We ran r2SCAN on the (10-11) surface of Ti2GeN [P6_3/mmc, #194] (terminated by half a plane of N, with Ge beneath) and found that its work function Φ is 3.98 eV.

When the (110) surface of Ba2InGaO5 [Imma, #74] (terminated by half a plane of InO, with Ba beneath) is calculated with r2SCAN, the out-of-plane displacement of outer oxygen atoms (positive away from the slab centre) is -0.56 angstrom and the out-of-plane displacement of outer indium atoms (positive away from the slab centre) is -0.52 angstrom.

We ran r2SCAN on the (010) surface of K3Ta2AsS11 [Cc] (ending in half a plane of K over S, half a plane of K and S) and found that its out-of-plane displacement of outer potassium atoms (positive away from the slab centre) is -0.54 angstrom.

When N on O's site in La2ZnPtO6 [P21/c] (site 4e at 0.26 0.7 0.05, in the growth that favours it most) is calculated with r²SCAN with HSE06 band edges, the charge-state +1 formation energy (EF at the VB maximum) is 2.78 eV, the charge-state 0 formation energy (EF at the VB maximum) is 3.91 eV and the charge-state -1 formation energy (EF at the VB maximum) is 5.55 eV.

We ran r²SCAN+rVV10 on CuAuBr4 [C2/c, #15] and found that its exfoliation energy per unit area is 12.8 meV/Å², its layer exfoliation energy (ΔE_exf) is 57 meV per atom and its exfoliation energy for a more favorable stacking order is 16.5 meV/Å².

We ran r2SCAN on the neutral point defect Va_La in LaPd5 [P6/mmm, #191] (μ_La at the La-rich limit) and found that its formation energy without structural relaxation is 6.08 eV and its change in total magnetic moment is 0.0 Bohr magnetons.

We ran r2SCAN on the (111) surface of SrZrF6 [Cmme, #67] (F-terminated, with F and ZrF beneath) and found that its surface energy is 0.57 J m⁻².

We ran r²SCAN with HSE06 band edges on the point defect Sn_Ta in B-Ta2O5 [C2/c, #15] (remark: further charges may be stable) and found that its (0/-1) CTL above the VBM is 0.94 eV and its (0/-1) CTL below the CBM is 3.76 eV.

We ran r²SCAN+rVV10 with HSE06 band edges on Sb on Al's site in Al2SbAs [P-4m2] and found that its (+2/+1) CTL above the VBM is 0.44 eV, its (+2/+1) CTL below the CBM is 0.89 eV, its (+1/0) CTL above the VBM is 0.89 eV and its (+1/0) CTL below the CBM is 0.44 eV.

When the point defect C_O in paralaurionite (Pb(OH)Cl) is calculated with r²SCAN+rVV10 with HSE06 band edges, the 0–0 transition energy for hole capture starting from charge state 0 is 2.13 eV, the relaxation energy for hole capture in charge state 0 is 1.10 eV, the average vibrational quantum for hole capture by a center of charge 0 is 41 meV, the classical hole capture barrier (q = 0) is 0.24 eV, the PL band maximum ħω_max for radiative capture of a VBM hole in charge state 0 is 1.03 eV and the PL FWHM (300 K, hole capture, initial charge 0) is 0.62 eV.

When a dilute Mo solute in HfRhGa [P-62m] is calculated with r2SCAN (remark: it replaces Rh), the heat of solution ΔH_sol at the solubility limit is 0.86 eV and the solute-induced volume change is 2.9 Å³ per solute atom.

We ran r²SCAN+rVV10 on the (101) surface of La2MgTe4 [I-42d, #122] (terminated by half a plane of La, with Te beneath, from the bulk band edges) and found that its VBM depth below vacuum is 4.45 eV.

When As vacancy in Mg3As2 [Ia-3] (site 8a at 0 0 0) is calculated with HSE06, the (0/-1) CTL above the VBM is 1.99 eV and the (0/-1) CTL below the CBM is 0.06 eV.

We ran r²SCAN+rVV10 on the (101) surface of In2TeS4 [I4/m, #87] (S-terminated, with In, S and Te beneath) and found that its surface energy is 0.49 J m⁻².

We ran r²SCAN with HSE06 band edges on the point defect Si_Ga in MgGa2O4 [P4_122, #91] (4b position, fractional coordinates 0.5, 0.24, 0, optimal growth conditions for forming the defect) (remark: further charges may be stable) and found that its charge-state +1 formation energy (EF at the VB maximum) is -2.80 eV and its charge-state 0 formation energy (EF at the VB maximum) is 1.91 eV.

We ran r²SCAN+rVV10 on the (100) surface of Mg2CdZn2Se5 [Imm2, #44] (Mg2CdZn2Se5-terminated, with Mg2CdZn2Se5 beneath) and found that its surface energy is 0.56 J m⁻².

We ran r²SCAN+rVV10 on the (103) surface of stannite Ag2CdGeSe4 [I-42m] (ending in Se over Ge, from the bulk band edges) and found that its VBM depth below vacuum is 5.50 eV.

When a dilute Ni solute in A15 Mo3Ge [Pm-3n] is calculated with r2SCAN (remark: it replaces Ge; with a chemical potential of -0.62 eV for the replaced atom), the enthalpy of dissolution of the solute from its elemental form is -0.11 eV.

When the (211) surface of Zr2Co [I4/mcm, #140] (Co-terminated, with Zr beneath) is calculated with r2SCAN, the work function Φ is 3.86 eV.

When the point defect Al_S in Mg2Al2S5 [P-3m1, #164] (2d (1/3, 2/3, z) with z = 0.39) is calculated with r²SCAN+rVV10 with HSE06 band edges (remark: further charges may be stable), the (+1/-1) CTL above the VBM is 1.82 eV, the (+1/-1) CTL below the CBM is 1.12 eV, the (-1/-3) CTL above the VBM is 2.44 eV and the (-1/-3) CTL below the CBM is 0.49 eV.

We ran r²SCAN with HSE06 band edges on the point defect S_O in K3Ge(OH)S3·H2O [P-1, #2] (Wyckoff position 2i (0.4, 0.0, 0.29)) (remark: further charges may be stable) and found that its unpaired-electron count n_unp at a net charge of +1 is 1 and its unpaired-electron count n_unp at a net charge of 0 is 0.00.

We ran r2SCAN on a random substitutional alloy of LaCu0.375Al0.625O3 [R-3c, #167] and found that its heat of formation is -3.09 eV per atom.

When an electron trapped by its own lattice distortion in RbAuBr4 [P2_1/c, #14] is calculated with r²SCAN+rVV10, the E_trap is 0.33 eV, the trap level below the conduction band edge is 0.77 eV, the structural distortion energy ΔE_dist is 0.44 eV and the activation energy for hopping is 0.17 eV.

When the (11-2) surface of alpha-CaAlF5 [C2/c] (ending in F over F and F) is calculated with r2SCAN, the energy of occupied surface states above the valence band maximum is 0.54 eV, the unoccupied surface-state position below the conduction band edge is 0.24 eV and the isotropic part of the surface stress tensor (positive for tension) is 1.0 N/m.